Computed values

compound & space group & case & method & remark & initial-state Si 2p BE shift vs. pristine bulk (one atom, 2.7 Å from defect center) [eV] & initial-state Si 2p core-level shift (CLS) in binding energy vs. pristine bulk, mean over 2 atoms 2.9 Å from the defect centre [eV] & initial-state Si 2p core-level shift (CLS) in binding energy vs. pristine bulk, mean over 2 atoms 3.6 Å from the defect centre [eV] & initial-state Si 2p core-level shift (CLS) in binding energy vs. pristine bulk, mean over 2 atoms 3.7 Å from the defect centre [eV] \\
\hline
4H-silicon carbide & P6$_3$mc, No. 186 & Al–C defect pair (Al$_{\mathrm{Si}}$–C$_{\mathrm{i}}$), 4H stacking, defect charge +1, Si site with 4×C at 1.89 to 1.90 Å plus C site with 4×Si at 1.89 Å & r2SCAN & such values missed their lab check; the frozen core may make Si's shifts 10 to 20% too large & 0.70 & 0.85 & 0.19 & 0.21 \\